| Crystal | Space group | Case | Functional | Remark | Result |
|---|---|---|---|---|---|
| α-quartz SiO2 | P3221 | Ge on Si's site next to N on O's site, charge +1, spin 1, about C1 symmetry, nucleus: Si with 3 O at 1.58 Å and 1 N at 1.81 Å, 1.81 Å from the atom with the most spin | HSE06 | the isotropic part lacks core polarization | principal ²⁹Si hyperfine value (smallest in size) 18.8 MHz; principal ²⁹Si hyperfine value (middle in size) 20.3 MHz; principal ²⁹Si hyperfine value (largest in size) 20.6 MHz |
| amorphous InGaZnO4 surface bearing 6.9 OH groups per nm² | - | reaction O-[C3H9Si]* + Ru(EtCp)2 → O-Ru(EtCp)* + [C3H9Si]EtCp (Ru(EtCp)2 = bis(ethylcyclopentadienyl)ruthenium) at a full inhibitor layer of (dimethylamino)trimethylsilane (bound by SiMe3(NMe2) + H* → SiC3H9* + C2H7N; 3.4 per nm²), 1.16 nm² cell | optB88-vdW//r²SCAN+rVV10 | not checked against measurements; from a constrained structure, not a true saddle; one patch of a glass that a learned potential made; the slab has a lower form | transition-state energy (relative to the separated reactants) 5.18 eV |
| bare Ru(0001) | - | F atom (in F3S; bonded to S; F-S 1.63 Å; one of 2 alike) of reacted SF4 (split into F3S (on Ru) and F (on Ru)), coverage 0.99 per nm² | RPBE ΔSCF on r²SCAN+rVV10 geometries | its lab check passed, but had no case like this; other products may be lower | core-level F 1s binding energy (from the Fermi level, calibrated to one measured line) 684.68 eV |